Computed values

W3S2Se2Te2 in P3m1, ordered P3m1 structure with 8% unlike-atom pairs
functional: HSE06+D3(BJ)
remark: doubtful: it includes the strain energy of another functional's geometry
energy relative to the P3m1 order with 0% unlike pairs: -11.50 meV/atom

ordered W0.25Mo0.75SSe0.5Te0.5 in P3m1, ordered P3m1 structure with 8% unlike-atom pairs
functional: r2SCAN+D3(BJ)
energy relative to the P3m1 order with 0% unlike pairs: -0.864 meV/atom